Computed values

Mn3NiSb3 [Pnma], (110) surface by r2SCAN meta-GGA -> workfunction 4.3 eV
MoNb2B6 [P6/mmm] by r2SCAN meta-GGA (remark: the magnetic order is undecided) -> net magnetic moment μ 0.0 μB/atom
CdMg2S3 [P-3m1] by r2SCAN meta-GGA -> mean atomic volume 18 Å^3/atom
Zr3CeC2N2 [P21/m] by r2SCAN meta-GGA -> mean atomic volume 14 Å^3/atom
Zn7CuLi24P4 [P3m1] by r2SCAN meta-GGA -> formation energy per atom -0.4 eV atom⁻¹
Al2GeTe [I-42d] by derived from HSE06+D3, and from the study of doping limits (r2SCAN, against HSE06's band edges) -> Fermi energy range ΔE_F between the two doping limits 1.07 eV
NbO-type MoN, (111) face by r2SCAN meta-GGA -> workfunction 5.1 eV; vs expt.: MoN (phase not stated): work function = 5.33 eV (capacitor top electrode material)
AlNi9Si2 [P-3m1] by r2SCAN meta-GGA -> mean atomic volume 11 Å^3/atom
Ta2MgO6 [R3], He_i by r2SCAN meta-GGA (remark: in a cell of 18 atoms) -> binding energy (BE) of one additional He atom -0.37 eV, volume change on inserting one He atom 3.2 Å^3
Mn3BaO6 [C2/m], neutral V_O, μ_O at the O-rich limit by r2SCAN meta-GGA -> energy of formation 1.9 eV
AlZnON [P42/m] by HSE06 hybrid DFT -> theoretical minimum direct band gap 3.63 eV
Re2Ta3C [P4132], (221) face by r2SCAN meta-GGA -> specific surface energy 3.0 J m⁻²
Sc10Pt4Cu3Ag3Sn6Sb4 [P2] by r2SCAN meta-GGA -> G 52 GPa, Young's modulus 134 GPa
NiZrB2O6 [R-3] by r2SCAN+U -> bulk elastic modulus 171 GPa
SrCu [P63/mmc], (0001) surface by r2SCAN meta-GGA -> specific surface energy 0.3 J m⁻²
Ti3N2 [R-3c], isolated Cu solute atom by r2SCAN meta-GGA -> dissolution energy of copper 2.51 eV, solution energy of Cu referenced to its chemical potential at saturation 2.54 eV, change in supercell volume due to one Cu atom 12.5 Å^3, change in heat of solution ΔH_sol on going from the elemental reference to saturation 0.02 eV
Ta2Si3N6 [R-3m] by r2SCAN meta-GGA -> G 95 GPa, Young's modulus 227 GPa
Fe2Ba2O5 [P4/mmm] by HSE06 (on a learned potential's structures, which DFT didn't relax again where its forces were small, with any size correction from that potential's own relaxations, and in HSE06's lattice) -> HSE06 migration barrier of interstitial H along the lowest-energy path 0.54 eV
Ta9Na8N18 [C2/m] by r2SCAN meta-GGA (remark: the magnetic order is undecided) -> net magnetic moment μ 0.0 μB/atom
Cs2TeCl2F4 [P-1] by r2SCAN meta-GGA -> formation energy per atom -2.3 eV atom⁻¹
NiSeO3 [Pnma] by r2SCAN+U+rVV10 -> G 69 GPa, Young's modulus 173 GPa
Sn3Li2O7 [P-1] by r2SCAN+rVV10 -> bulk elastic modulus 79 GPa
double perovskite TaFeCa2O6, ion: H, by: interstitial, directions: 3 by r2SCAN+U (on a learned potential's structures, which DFT didn't relax again where its forces were small, with any size correction from that potential's own relaxations) -> migration energy E_m for 3D diffusion of H_i 0.45 eV
Mn7CrSi2B3 [Pmmn] by r2SCAN meta-GGA -> mean atomic volume 11 Å^3/atom